## BaCa4Te3Se2 (Cm), -1.2% biaxial strain in the (010) plane
r2SCAN results
direction-averaged hole mass m_h (harmonic mean): 0.403 m₀
energy relative to the unstrained structure: 2.384 meV per atom
average in-plane normal stress (+ tensile, − compressive): -1.009 GPa

## VPt (P4/mmm)
PBEsol results
ΔE_f: -0.56 eV atom⁻¹

## TaNbO5 (Pm)
LDA results
remark: doubtful
direction-averaged hole mass m_h (harmonic mean): 2.014 m₀

## In6NSb2PAs2 (Cm), +2.4% biaxial strain in the (001) plane, other dimensions held
HSE06 results
theoretical electronic band gap: 0.00 eV

## Cd2SnGeP4 (Aem2)
r2SCAN results
remark: doubtful
direction-averaged hole mass m_h (harmonic mean): 0.464 m₀

## Sn2Te3 (P1), +1% biaxial strain in the (001) plane
HSE06 results
a: 6.571 Å
b-axis lattice constant: 6.660 Å
lattice parameter c: 9.420 Å
D_calc: 6.024 g/cm^3
nearest-neighbor distance averaged over all atoms: 2.874 Å
minimum first-shell distance around Sn: 2.919 Å

## TiMoS2Te2 (P-6m2), +2.25% biaxial strain in the (0001) plane, other dimensions held
rev-vdW-DF2 results
N(E) within ~0.2 eV of E_F: 0.649 states/eV per atom
spin polarization around the Fermi energy: 32.68 %
max. atomic spin moment m_s: 0.189 μ_B
energy relative to the unstrained structure: 10.08 meV per atom
average in-plane normal stress (+ tensile, − compressive): 3.449 GPa

## C14H14N4O4 (P-1), at 2 GPa
RS-DDH results
theoretical electronic band gap: 4.22 eV

## TiNi2Pt (P4/mmm), +3% biaxial strain in the (001) plane
rSCAN results
average Fermi velocity: 1.744 10⁵ m/s

## Cd3SnS3Te (Amm2)
r2SCAN results
a: 4.149 Å
b-axis lattice constant: 11.12 Å
lattice parameter c: 8.280 Å
D_calc: 5.908 g/cm^3
nearest-neighbor distance averaged over all atoms: 2.722 Å

## Sr2CdZnO2Te2 (P3m1)
HSEsol results
second-order elastic constant C13: 30.69 GPa
second-order elastic constant C33: 72.59 GPa
second-order elastic constant C44: 23.79 GPa
VRH Poisson's ratio: 0.291
speed of sound (longitudinal, polycrystalline): 3.915 km/s
S-wave velocity of the polycrystalline material: 2.126 km/s

## Mg3Y3RhAgCu (P-6)
MN12-SX results
theoretical electronic band gap: 0.00 eV